1. tantalum (Ta) (Im-3m), Ge_Ta at a ⟨100⟩-type edge dislocation, Burgers vector ⟨100⟩, line along ⟨011⟩, glide plane (011), one defect per 9.3 Å of line: PBEsol distance between Ge and its closest neighboring atom at the core 2.64 Å, Löwdin Q(Ge), core site -0.41 e, distance r from the core center, most stable site 1.3 Å, excess Voronoi volume of its most stable site in the clean dislocation core -9.6 %
2. excess Ge atom in non-crystalline Si4O5N2, charge +2, mean over cells' lowest sites: r2SCAN (remark: this method missed its lab check; a learned potential made the glass) minimum interatomic distance to Ge 1.92 Å